With r²SCAN, we obtain for Mg3Ni2In7 in Cmmm a L* value of 87, a CIELAB red-green coordinate a* of 2, a b* of 0.00 and a chroma C* of 2.